DFT results

| compound | symmetry | system | theory | remark | result |
|---|---|---|---|---|---|
| Sc7Si2Te2 | Imm2, #44 | substitutional aluminum on the silicon site (Al(Si)), site fraction 1/6 | r2SCAN | - | density of states within about 0.4 eV of the Fermi level 0.897 states/eV per atom |
| Al3Au2IrZrHf2 | Amm2, #38 | substitutional titanium on the zirconium site (Ti(Zr)), site fraction 1/4 | HISS | - | density of states within about 0.4 eV of the Fermi level 0.368 states/eV per atom |
| TiNb2Ta3C6 | P-1, #2 | substitutional silicon on the carbon site (Si(C)) (next to 2 Nb, 3 Ta and 1 Ti), site fraction 1/12 | r2SCAN | - | density of states within about 0.4 eV of the Fermi level 0.323 states/eV per atom |
| Zn2Au3Cu3Ba8 | Fmm2, #42 | - | AM05 | - | density of states within about 0.4 eV of the Fermi level 0.681 states/eV per atom |
| CrV4 | R-3m, #166 | - | vdW-DF2 | - | density of states within about 0.4 eV of the Fermi level 1.354 states/eV per atom |
| Ni7Cr | P-6m2, #187 | substitutional gold on the nickel site (Au(Ni)) (site 3 of 3), site fraction 1/21 | r2SCAN | - | density of states within about 0.4 eV of the Fermi level 1.291 states/eV per atom; spin polarisation near the Fermi level -32.32 %; net spin moment of the cell 21.13 μB; largest spin moment on one atom 2.799 μB |
| Pt8PdCu2 | P-1 | neutral Cu vacancy, 33-atom cell | PBEsol | - | density of states within about 0.4 eV of the Fermi level 1.203 states/eV per atom |
| ZnTi2Sb3 | P-4m2, #115 | neutral zinc antisite on the antimony site (Zn(Sb)) (5-fold site), 24-atom host supercell | r2SCAN | - | density of states within about 0.4 eV of the Fermi level 0.648 states/eV per atom |
| ZnPtMg | F-43m, #216 | - | HSE06 | doubtful | density of states within about 0.4 eV of the Fermi level 0.303 states/eV per atom |
| Zr4YO9 | P1, #1 | - | HSE06 | - | density of states within about 0.4 eV of the Fermi level 0.219 states/eV per atom |
| ZrGe | C2/c, #15 | - | TPSS | - | density of states within about 0.4 eV of the Fermi level 0.379 states/eV per atom |
| ZnCu6Au5 | Immm, #71 | - | r2SCAN+D4 | - | density of states within about 0.4 eV of the Fermi level 0.279 states/eV per atom |
| Ru6Ti5Sb | Immm, #71 | neutral ruthenium-site vacancy (V(Ru)) (next to 6 Ru, 1 Sb and 7 Ti), 24-atom host supercell | HISS | doubtful: the average over energy may be far from the value at the Fermi level itself, and can even change the other way | density of states within about 0.4 eV of the Fermi level 0.045 states/eV per atom |
| NiNbSi | Pnma, #62 | - | PBEsol | - | density of states within about 0.4 eV of the Fermi level 0.611 states/eV per atom |
| Au2Nb3 | I4/mmm, #139 | substitutional copper on the gold site (Cu(Au)), site fraction 1/10 | r2SCAN | - | density of states within about 0.4 eV of the Fermi level 0.613 states/eV per atom |
| WNbGe2Si2 | P4mm, #99 | neutral silicon-site vacancy (V(Si)) (next to 1 Ge, 1 Nb, 4 Si and 4 W), 24-atom host supercell | r2SCAN | - | density of states within about 0.4 eV of the Fermi level 0.363 states/eV per atom |
| V3CoGaSe8 | R3m | P substituting for Se (next to 1 Ga and 3 V), 1 in 16 | MS-PBEl | doubtful: the average over energy may be far from the value at the Fermi level itself, and can even change the other way | density of states within about 0.4 eV of the Fermi level 0.273 states/eV per atom; spin polarisation near the Fermi level 60.63 % |
| Al6Ba5 | P-6m2, #187 | neutral barium-site vacancy (V(Ba)) (16-fold site), 33-atom host supercell | r2SCAN | - | density of states within about 0.4 eV of the Fermi level 0.692 states/eV per atom |
| Co4ZrHf2Si4 | Immm, #71 | - | PBEsol | - | density of states within about 0.4 eV of the Fermi level 0.665 states/eV per atom |
| MoTiSe2Te2 | P3m1, #156 | - | r2SCAN+rVV10 | - | density of states within about 0.4 eV of the Fermi level 0.315 states/eV per atom |
| Bi3La6SbTe2 | C2/m, #12 | neutral bismuth-site vacancy (V(Bi)) (site 2 of 2), 36-atom host supercell | r2SCAN | - | density of states within about 0.4 eV of the Fermi level 0.472 states/eV per atom |
| Pt2TiSe3Te3 | P3m1, #156 | substitutional bismuth on the tellurium site (Bi(Te)) (site 3 of 3), site fraction 1/12 | rVV10 | - | density of states within about 0.4 eV of the Fermi level 0.537 states/eV per atom; spin polarisation near the Fermi level 23.45 %; net spin moment of the cell 1.407 μB; largest spin moment on one atom 0.359 μB |
| Ca4Sr2Ba | P3m1, #156 | neutral barium antisite on the calcium site (Ba(Ca)) (next to 3 Ba, 6 Ca and 3 Sr), 28-atom host supercell | PBEsol | - | density of states within about 0.4 eV of the Fermi level 1.414 states/eV per atom |
| Al3Ni2Sc | P63/mmc, #194 | neutral aluminum-site vacancy (V(Al)) (4-fold site), 48-atom host supercell | HSE06 | - | density of states within about 0.4 eV of the Fermi level 0.290 states/eV per atom |
| Sc4BiAs2 | P21/m | Sn substituting for Bi, 1 in 4 | vdW-DF2 | - | density of states within about 0.4 eV of the Fermi level 0.686 states/eV per atom |
| Zr6SiSb2 | P31m, #157 | neutral silicon antisite on the antimony site (Si(Sb)), 27-atom host supercell | PBEsol | doubtful: the average over energy may be far from the value at the Fermi level itself, and can even change the other way | density of states within about 0.4 eV of the Fermi level 0.520 states/eV per atom |
| W4TaTi | Cmmm, #65 | substitutional hafnium on the titanium site (Hf(Ti)), site fraction 1/6 | PBEsol | - | density of states within about 0.4 eV of the Fermi level 0.686 states/eV per atom |
| Sn5Cu10Te13I2 | P1, #1 | near configuration | HSE06 | doubtful: the average over energy may be far from the value at the Fermi level itself, and can even change the other way | density of states within about 0.4 eV of the Fermi level 0.156 states/eV per atom |
| Ti4C2AsSe | P-6m2 | neutral Se interstitial, 32-atom cell | HSE06 | - | density of states within about 0.4 eV of the Fermi level 0.276 states/eV per atom |
| Ir5Ta3 | Cmmm, #65 | neutral iridium-site vacancy (V(Ir)) (site 3 of 3), 32-atom host supercell | r2SCAN+SOC | - | density of states within about 0.4 eV of the Fermi level 0.618 states/eV per atom |
| AgPtF6 | R-3, #148 | substitutional oxygen on the fluorine site (O(F)), site fraction 1/24 | HSE06 | - | density of states within about 0.4 eV of the Fermi level 0.325 states/eV per atom |
| ordered Hf1.5Zr0.5C | R-3m, #166 | substitutional vanadium on the hafnium site, site fraction 1/12 | HSE06 | - | density of states within about 0.4 eV of the Fermi level 0.445 states/eV per atom |